Computed values

Calculations on CuNbTaW [P4mm, No. 99] with DFT (r2SCAN) yield a near-Fermi-level density of states (DOS, window half-width ≈ 0.2 eV) of 0.870 states/eV per atom, an average Fermi velocity of 3.180 10⁵ m/s, a direction-averaged Drude plasma frequency of 4.932 eV, an intraband plasma frequency ω_p (E ∥ ab) of 4.775 eV, a c-axis Drude plasma frequency of 5.233 eV and a mean ρ_0 × λ over crystal directions of 8.944 10⁻¹⁶ Ω m².
Calculations on CrFe5Ir2N2 [I4/mmm] with DFT (r2SCAN) (remark: doubtful) yield an E_form of -0.12 eV per atom.
With DFT-PBEsol, we obtain for LaNRu2Si2 [I4/mmm, No. 139] (uniaxial [110] strain of -3%) a calculated electronic band gap of 0.00 eV.
Calculations on FeIr3 [P4/mmm, No. 123] ((110) plane strained biaxially by +1.2%) with TM yield a magnetic moment per atom of 0.00 μB per atom.
Calculations on scandium dioxide [P-1, No. 2] with hybrid DFT (HSE06) yield a V/N of 11.0 A^3/atom.
Calculations on RbLi2SbBr6 [R-3] (-0.8% biaxial strain in the (0001) plane) with MS2 yield a calculated minimum direct energy gap of 3.225 eV.
Calculations on CdGa4P4Se [R3m, No. 160] (uniaxial [0001] strain of -0.5%) with DFT (r2SCAN) (remark: without LO-TO splitting) yield a highest Γ-point phonon frequency of 377 cm^-1.
With SevenNet-0+D3(BJ) (machine-learned potential), we obtain for Ge2InO7Sc [C2, No. 5] (remark: doubtful: the cell is unstable against strain in DFT) a Hill-averaged shear modulus G_H of 48.20 GPa, a Hill-averaged Young's modulus of 129.3 GPa, a Hill-averaged Poisson ratio of 0.341, a longitudinal sound velocity v_l (polycrystalline) of 6.414 km s⁻¹, a S-wave velocity of the polycrystalline material of 3.148 km s⁻¹ and an elastic-constant Debye temperature T_D of 448.3 K.